{"formula": "monoclinic HfO2", "sg": "P21/c", "case": "interstitial Ti, net spin 0 μB at charge +4 and 1 μB at charge +3", "xc": "hybrid DFT (HSE06)", "remark": "the host also self-traps holes; such energies were too low in their lab check", "vertical emission energy if radiative (hole capture at charge +3) [eV]": 0.80, "vertical photoionization energy (hole release from charge +4) [eV]": 3.48}
{"formula": "diamond cubic Si", "sg": "Fd-3m", "case": "vacancy of Si next to interstitial Li, net spin 3 μB at charge 0 and 2 μB at charge -1", "xc": "DD-r²SCAN", "remark": "the spin is unsure; such values missed their lab check", "vertical emission energy if radiative (electron capture at charge 0) [eV]": 0.29, "vertical photoionization energy (electron release from charge -1) [eV]": 0.62, "vertical emission energy if radiative (hole capture at charge -1) [eV]": 0.53, "vertical photoionization energy (hole release from charge 0) [eV]": 0.86}